According to r²SCAN, CuF6Na2Ni (P21/c) has a ρ of 4.12 g/cm^3, a signed distance to the hull of all other phases (positive above) of 4 meV/atom and an atomisation energy per atom of 4.04 eV/atom. When Nb2O5 (phase not stated) is measured, the density is 4.47 g/cm³ (given as specific gravity) and the cohesive energy is 6.79 eV per atom. According to r²SCAN, R-diniobium pentoxide has a ρ of 4.50 g/cm^3 and an atomisation energy per atom of 6.75 eV/atom. At the r²SCAN+rVV10 level, CO4Zr (P-1) shows a ρ of 3.68 g/cm^3, a signed distance to the hull of all other phases (positive above) of 44 meV/atom and an atomisation energy per atom of 6.73 eV/atom. At the r²SCAN level, BaTiSe3 (barium titanium selenide) (Cmc21) shows a ρ of 5.31 g/cm^3, an atomisation energy per atom of 4.62 eV/atom and a density of states at the Fermi energy of 0.044 per eV per atom. At the r²SCAN level, MoNi3Ti4 (Im-3m) shows a ρ of 6.91 g/cm^3, a signed distance to the hull of all other phases (positive above) of 31 meV/atom, an atomisation energy per atom of 5.10 eV/atom and a density of states at the Fermi energy of 0.96 per eV per atom. According to r²SCAN+U, InMoO3 (R3c) has a ρ of 6.89 g/cm^3. At the r²SCAN level, ZrRu2O6 (P42/mnm) shows a ρ of 6.32 g/cm^3, a signed distance to the hull of all other phases (positive above) of 88 meV/atom and an atomisation energy per atom of 5.88 eV/atom. According to r²SCAN+U+rVV10, Cl5IrNi (P-3) has a ρ of 4.80 g/cm^3 and a signed distance to the hull of all other phases (positive above) of 2 meV/atom. According to r²SCAN, BCW (Pnma) has a ρ of 12.19 g/cm^3, a signed distance to the hull of all other phases (positive above) of 395 meV/atom, an atomisation energy per atom of 7.12 eV/atom and a density of states at the Fermi energy of 0.19 per eV per atom. According to r²SCAN+rVV10, GeMoS4Ti (P3m1) has a ρ of 4.33 g/cm^3, a signed distance to the hull of all other phases (positive above) of 141 meV/atom, an atomisation energy per atom of 4.83 eV/atom and a density of states at the Fermi energy of 0.33 per eV per atom. At the r²SCAN+rVV10 level, CoCr2CuTe6 (P-4m2) shows a ρ of 6.73 g/cm^3, a signed distance to the hull of all other phases (positive above) of 29 meV/atom, an atomisation energy per atom of 3.47 eV/atom and a density of states at the Fermi energy of 0.33 per eV per atom. At the r²SCAN level, O6Sn2Zr (P-31m) shows a ρ of 6.41 g/cm^3, a signed distance to the hull of all other phases (positive above) of 99 meV/atom and an atomisation energy per atom of 5.64 eV/atom. According to r²SCAN, Ba3IrO5 (Pnma) has a ρ of 7.08 g/cm^3, a signed distance to the hull of all other phases (positive above) of 118 meV/atom and an atomisation energy per atom of 5.22 eV/atom. According to r²SCAN, CdIn4C4H10F12 (R3m) has a ρ of 3.86 g/cm^3, a signed distance to the hull of all other phases (positive above) of 76 meV/atom and an atomisation energy per atom of 3.90 eV/atom. According to r²SCAN, B8Zr (P-3m1) has a ρ of 3.90 g/cm^3, a signed distance to the hull of all other phases (positive above) of 352 meV/atom, an atomisation energy per atom of 6.14 eV/atom and a density of states at the Fermi energy of 0.11 per eV per atom. According to r²SCAN, spinel magnesium scandium selenide (Fd-3m) has a ρ of 4.09 g/cm^3, a signed distance to the hull of all other phases (positive above) of -6 meV/atom and an atomisation energy per atom of 4.67 eV/atom. According to r²SCAN, BaLa2O4 (P2/m) has a ρ of 5.35 g/cm^3 and an atomisation energy per atom of 6.28 eV/atom. According to r²SCAN+U, Cr3Cu2Li3Mg2O10 (C2/m) has a ρ of 4.70 g/cm^3 and a signed distance to the hull of all other phases (positive above) of 49 meV/atom. At the PBEsol level, La2Mn3Pd9P4Te3 (P-6) shows a ρ of 8.66 g/cm^3 and a density of states at the Fermi energy of 0.43 per eV per atom. According to r²SCAN, C3CaPd5 (P1) has a ρ of 7.97 g/cm^3, a signed distance to the hull of all other phases (positive above) of 72 meV/atom, an atomisation energy per atom of 5.23 eV/atom and a density of states at the Fermi energy of 0.73 per eV per atom. According to r²SCAN+U+rVV10, MnO6SnZn2 (R3) has a ρ of 6.47 g/cm^3 and a signed distance to the hull of all other phases (positive above) of 75 meV/atom. At the r²SCAN level, FeMoSr (Imma) shows a ρ of 6.44 g/cm^3, a signed distance to the hull of all other phases (positive above) of 715 meV/atom, an atomisation energy per atom of 3.31 eV/atom and a density of states at the Fermi energy of 0.79 per eV per atom. According to r²SCAN+U+rVV10, Bi2CoCuO6 (P21/m) has a ρ of 8.20 g/cm^3 and a signed distance to the hull of all other phases (positive above) of 52 meV/atom. According to r²SCAN, SrNi4Si (Pnma) has a ρ of 6.46 g/cm^3, a signed distance to the hull of all other phases (positive above) of 65 meV/atom, an atomisation energy per atom of 4.45 eV/atom and a density of states at the Fermi energy of 0.71 per eV per atom. At the r²SCAN level, F5K3OSn (P21) shows a ρ of 3.31 g/cm^3, a signed distance to the hull of all other phases (positive above) of 64 meV/atom and an atomisation energy per atom of 4.05 eV/atom. At the r²SCAN level, N5Ti3Y (P63/mmc) shows a ρ of 4.89 g/cm^3, a signed distance to the hull of all other phases (positive above) of 216 meV/atom and an atomisation energy per atom of 6.25 eV/atom. When CdTe (F-43m) is measured, the density is 5.854 g/cm³ (single crystal, 293 K) and the cohesive energy is 99 kcal/mol. At the r²SCAN+rVV10 level, CdTe (cadmium(II) telluride) (Pbca) shows a ρ of 5.68 g/cm^3, a signed distance to the hull of all other phases (positive above) of 53 meV/atom and an atomisation energy per atom of 2.36 eV/atom. According to PBEsol, Ti2VCN2 (Immm) has a ρ of 5.64 g/cm^3, a signed distance to the hull of all other phases (positive above) of 86 meV/atom and a density of states at the Fermi energy of 0.46 per eV per atom. When GaSe (hexagonal, P63/mmc) is measured, the density is 5.03 g/cm³. At the vdW-DF-cx level, GaSe (gallium monoselenide) (Pa-3) shows a ρ of 5.47 g/cm^3 and a signed distance to the hull of all other phases (positive above) of 192 meV/atom. At the r²SCAN level, ZnHfRuO6 (P-421m) shows a ρ of 7.06 g/cm^3, an atomisation energy per atom of 5.42 eV/atom and a density of states at the Fermi energy of 0.178 per eV per atom. At the r²SCAN level, TlPr2MnTe5 (C2/m) shows a ρ of 5.91 g/cm^3, a signed distance to the hull of all other phases (positive above) of 112 meV/atom and a density of states at the Fermi energy of 0.32 per eV per atom. According to r²SCAN+rVV10, Hf4S5 (Cm) (nonmagnetic calculation) has a ρ of 8.78 g/cm^3, an atomisation energy per atom of 6.44 eV/atom and a density of states at the Fermi energy of 0.324 per eV per atom.